DFT-r2SCAN gives CuAl3P2Se2 (space group P-4m2) a mean linear thermal expansion (100 K) of 1.9 ppm/K, a mean linear thermal expansion (200 K) of 4.7 ppm/K, a mean linear thermal expansion (300 K) of 5.9 ppm/K, a mean linear thermal expansion (400 K) of 6.4 ppm/K, a mean linear thermal expansion (500 K) of 6.6 ppm/K and a mean linear thermal expansion (700 K) of 6.9 ppm/K.

DFT-r2SCAN predicts that BaPdGe3 (space group I4mm) has a mean on site force constant (Ba) of 82 N/m, a mean on site force constant (Pd) of 109 N/m and a mean on site force constant (Ge) of 86 N/m.

DFT-r2SCAN gives CaY2O4 (space group Cmcm) a static permittivity of 27.

r2SCAN+U predicts that Cs6Cr2O7 (space group P21/c) has a mean phonon frequency (Cs) of 67 cm-1, a mean phonon frequency (Cr) of 332 cm-1 and a mean phonon frequency (O) of 337 cm-1.